Simulation summary

[GFN1-xTB (tight binding)] Ti2SeS (space group Pmm2): average volume per atom = 17.2 Å^3/atom